{"formula": "CsMgNiCl6", "sg": "#5", "xc": "r²SCAN+U+rVV10 shifted to the HSE06 gap", "theoretical excess of the optical onset over the energy gap [eV]": 0.01, "optical absorption edge at 10 μm⁻¹ (direct transitions only) [eV]": 1.77, "ideal solar cell efficiency for a 0.5 μm thick absorber with direct absorption only [%]": 29.5}